Computed values

| Crystal | Case | Method | Result |
|---|---|---|---|
| gaseous Cr(C6H6)⁻ | sextet, in loosely held pieces, anion of: (benzene)chromium | ωB97X-D3(BJ) | Hirshfeld charge on the Cr atom -0.88 e; Hirshfeld spin population on the Cr atom 5.00 |
| gaseous Cr(C2H4)(CO)5⁺ | doublet, cation of: pentacarbonyl(ethylene)chromium | ωB97X-D3(BJ) | Hirshfeld charge on the Cr atom 0.30 e; Hirshfeld charge on the ethylene ligand 0.18 e; least positive Hirshfeld charge on one carbonyl ligand 0.04 e; most positive Hirshfeld charge on one carbonyl ligand 0.14 e; Hirshfeld spin population on the Cr atom 0.91; Hirshfeld spin population on the ethylene ligand 0.00 |